Computed values

formula; symmetry; theory; colour CIELAB (L*); colour CIELAB (a*); colour CIELAB (b*); colour CIELAB (C*)
La2NiSi; Amm2; r2SCAN; 79; -1; 6; 7
YMgZr2; P4mm, tetragonal; r2SCAN; 82; 0.00; 5; 5
SrMg4Cu2; P42/mnm, tetragonal; r2SCAN; 91; -3; 3; 4
Zr5BiP2; I4/mcm, tetragonal; r2SCAN; 75; 2; 7; 7
V4GeC2As; P-6m2; r2SCAN; 77; -1; 7; 7
Mg6Rh5Zn; Immm, orthorhombic; r2SCAN; 84; -2; 7; 7
ScFe2Al4; I4/mmm, tetragonal; r2SCAN; 75; -1; 2; 2
Co5Pt; P-62m, hexagonal; r2SCAN; 87; -2; 3; 3